When orthorhombic CdNa$_{2}$Te$_{2}$ (space group Ibam, No. 72) is calculated with r2SCAN+rVV10, the average electron effective mass is 0.21 m₀.

We ran r²SCAN on orthorhombic Pd$_{3}$Ti$_{2}$ (space group Cmcm, No. 63) and found that its elastic constant C$_{11}$ is 259 GPa, its elastic constant C$_{12}$ is 131 GPa, its elastic constant C$_{13}$ is 111 GPa, its elastic constant C$_{22}$ is 266 GPa, its elastic constant C$_{23}$ is 129 GPa and its elastic constant C$_{33}$ is 270 GPa.